crystal	theory	lowest zone-center optical phonon frequency (negative if imaginary) [cm-1]
C15 uranium dialuminide	PET-OMat-S (machine-learned potential)	56.49